crystal, case, functional, remark, "average bond-vector change from doping in cation layer 1, counting from the positively polarized face [angstrom]", "average bond-vector change from doping in cation layer 2, counting from the positively polarized face [angstrom]", "average bond-vector change from doping in cation layer 3, counting from the positively polarized face [angstrom]", "average bond-vector change from doping in cation layer 4, counting from the positively polarized face [angstrom]", "average bond-vector change from doping in cation layer 5, counting from the positively polarized face [angstrom]", "average bond-vector change from doping in cation layer 6, counting from the positively polarized face [angstrom]"
"freestanding (0001)-oriented film of wurtzite ZnO (P63mc, 7 cation layers thick)", "2×2 cell, with 2 × (OH⁻ added on the positive face and H⁺ added on the negative face), doped with 1 Mg for Zn per 36 Å² cell, dopants in the outermost cation layer at the polarization's negative face", r2SCAN+rVV10, not checked against measurements, 0.00, 0.00, 0.00, 0.00, 0.01, 0.02